PbSnSSe [#160] (+1.6% uniaxial strain along [1-100], other dimensions held) was studied in DFT-HSE06, where its calculated E_gap equals 0.42 eV. Within HSEsol, hafnium ditelluride [#12] is found to have a calculated E_gap of 0.00 eV.